Calculated properties

* nitrogen vacancy near the a-Al₂O₃/a-Si₃N₄ interface, 5.2 Å into a-Si₃N₄ from interface 2, 3 Si neighbors, E_F = E_VBM(a-Si₃N₄), N₂ molecule reference: r2SCAN (remark: one site in one model; the defect moves or rebonds away from this site; its rebonding leaves an atom further out short of a bond; not converged with the cell's size; not checked against measurements) formation energy (q = +3) -1.08 eV
* the product complex of the gas-phase abstraction ReCl5 + CH3 → ReCl4 + CH3Cl, quartet: PW6B95-D3(BJ)//ωB97X-D3(BJ) (remark: not checked against measurements; strong spin-orbit coupling is left out) relative enthalpy ΔH at 298 K (isolated reactants taken as zero) -145.1 kJ/mol
* IrO₂ (iridium dioxide) (space group P4₂/mnm), Os in solid solution, chemical potentials bounded by the elemental phases or spontaneous vacancy formation, competing compounds not considered: optB86b-vdW on r²SCAN geometries (remark: not checked against measurements; this route is in doubt) activation energy for interstitial diffusion at equilibrium under Ir-rich conditions, referenced to the most stable site 6.65 eV, activation energy for interstitial diffusion at equilibrium under O-rich conditions, referenced to the most stable site 9.48 eV
* amorphous ternary oxide containing indium and gallium in a mole ratio of 1 to 2, O atom (bonded to 3 In at 2.05 to 2.15 Å), quenched structure 8, no defects: r²SCAN with semicore states (remark: such values missed their lab check; a learned potential made the glass) electric quadrupole coupling constant C_Q of the O-17 nucleus 5.93 MHz
* gas-phase dissociation LaPhCl2 → LaPhCl + Cl: ωB97M-V//ωB97X-D3(BJ) (remark: not checked against measurements) BDE(0 K) 5.42 eV
* LiNbO3-type lithium metatantalate, niobium atom occupying a lithium lattice site (Nb_Li): DD-RSH-CAM (remark: less sure for a partly filled d or f shell) (3+/4+) charge transition level above the VBM 4.41 eV, (3+/4+) charge transition level below the CBM 2.13 eV, (2+/3+) charge transition level above the VBM 5.00 eV, (2+/3+) charge transition level below the CBM 1.54 eV, (2−/0) charge transition level above the VBM 5.68 eV, (2−/0) charge transition level below the CBM 0.86 eV
* reaction Ni(tmeda)Cl2* → Ni(tmeda)Cl* + Cl* on Al/Ni-terminated NiAl(110) precovered with 21.9 Ni per nm², 1.64 nm² cell, tmeda: tetramethylethylenediamine: RPBE//rev-vdW-DF2 (remark: may include the slab's own magnetism; the program warned about an electronic state; an adsorbed state may be short-lived; may be bound too weakly, as this method favours another spin; further bonds break past the saddle) energy barrier for the surface reaction from the adsorbed initial state 0.08 eV
* GaN (gallium(III) nitride), gallium vacancy next to an oxygen atom occupying a nitrogen lattice site (V_Ga–O_N), overall spin moment 2 μB when the defect charge is 0, 1 μB when it is -1: HISS (remark: the spin is unsure; from an extrapolated curve; such barriers missed their lab check, and real ones can be far lower) electron capture barrier E_b (classical, CCD, initial charge state q = 0) 0.68 eV, ΔE_b for hole capture, q = -1 (classical, from potential energy curves along the configuration coordinate) 0.56 eV
* CoAl (space group Pm-3m), antisite disorder, long-range order parameter 0.91, where 1 is ordered and 0 random, begun with parallel moments: PBEsol (remark: from only two cells; a cell was relaxed with other moments than it ended with) density 6.27 g cm⁻³, volumetric strain with respect to the ideal crystal with an equal number of sites (error bar of at least 0.5 percentage points) 1.4 %
* amorphous ternary oxide containing gallium and zinc in a mole ratio of 1 to 1, Zn atom (bonded to 4 O; 3.24 Å from the defect) at an O vacancy holding one H (charge -1; as H on metal; the missing O was bonded to 1 Ga and 3 Zn; nearest metals Ga at 1.8 Å, Zn at 2.6 Å, Zn at 2.6 Å, Zn at 2.7 Å and Ga at 2.8 Å): HSE06 on r²SCAN geometries (remark: such values missed their lab check; a learned potential made the glass; metals trap two of the electrons; includes a lasting rearrangement of the glass; the sign means little, as η is near 1) ⁶⁷Zn quadrupolar coupling constant C_Q -16.1 MHz
* Co(Me-amd)2 adsorbed on Si-terminated CoSi2(111) precovered with 5.4 CH3 per nm², 1.49 nm² cell, Me-amd: N,N'-dimethylacetamidinate: rev-vdW-DF2 (remark: the surface itself rearranges; an adsorbed state may be short-lived) Bader net charge Q_ads -1.23 e, work function change upon adsorption, ΔΦ -1.06 eV, highest adsorbate normal-mode frequency (harmonic approximation) 3092 cm^-1
* O at an interstitial site near the interface between (112̄0)-oriented 4H-SiC and its SiO₂ overlayer, amorphous SiO₂ layer, 1.0 Å away from interface 2, bonded to 2 silicon atom(s) when the charge is +2 and 2 when it is -2: HSE06 (remark: one site in one model; the defect moves or rebonds away from this site; its depth differs with its charge) net magnetic moment (spin only) in charge state +2 0.00 μ_B, closest-neighbor bond length of the O atom, to Si, charge state +2 1.618 Å, IAO-based partial atomic charge on O at total charge +2 -0.87 e
* OH⁻-induced Ge-H bond rupture in the Ge(SiH₃)₃-H cluster of SiGe, with N(CH₃)₄⁺, in water, direct mechanism with no adduct intermediate, 3 additional explicit waters, preformed etchant complex at 1 mol/L: r²SCAN-D4/SMD//B3LYP-D4 (remark: this method missed its lab check; no saddle was found, so a constrained structure stands in for it) G_rel of the first TS (Ge-O forming, Ge-H breaking) at 25 °C, referenced to the free reactants 120.5 kJ/mol
* MoP (molybdenum monophosphide) (space group P6̄m2), free-standing wire, 1.91 nm across and running along [21̄1̄0],, 64-atom Mo₃₂P₃₂ repeat unit, axial transport at 300 K: r2SCAN (remark: not checked against measurements; magnetic here, unlike the bulk, perhaps spuriously) ballistic Landauer conductance 15.4 G₀, area-specific ballistic conductance G_bal/A 0.417 ×10¹⁵ S/m², ballistic conductance per unit area relative to bulk 0.696, σ/σ_bulk in the constant relaxation time approximation with τ = τ_bulk 0.342, G↑/(G↑ + G↓) in the ballistic limit (↑ = majority spin) 50 %
* theta-aluminium oxide (space group C2/m), hafnium atom occupying an aluminum lattice site next to a hafnium atom occupying an aluminum lattice site (Hf_Al–Hf_Al), charge +1, spin 1/2, on the Al site with 6 O at a mean 1.93 Å and the Al site with 6 O at a mean 1.93 Å, about Cs symmetry, nucleus: Al with 4 O at 1.74 to 1.75 Å, 3.31 Å from the atom with the most spin: DD-PBE0 on HSE06 geometries (remark: the isotropic part lacks core polarization) a_iso(²⁷Al) 10.5 MHz, b(²⁷Al) = (A_∥ − A_iso)/2 0.86 MHz
* amorphous mixed oxide of indium, gallium and zinc in the atomic proportions 2:1:3, O atom (bonded to 4 Zn; 3.64 Å from the defect) at interstitial H (charge -1; as a hydroxyl; nearest metals In at 2.5 Å, In at 2.5 Å, Zn at 2.9 Å, In at 2.9 Å and Zn at 3.0 Å): r2SCAN (remark: not checked against measurements; a learned potential made the glass; metals trap two of the electrons, and in HSE06 such forms are almost never as stable as charge +1; includes a lasting rearrangement of the glass; without the cell's charged background, about 0.2 eV higher per unit of positive charge; with the core hole its sign may differ) O 1s binding energy shift in the initial-state approximation, relative to the O mean in the pristine film 0.36 eV, initial-state O 1s core-level shift (CLS) from the same atom's binding energy in the pristine structure -0.01 eV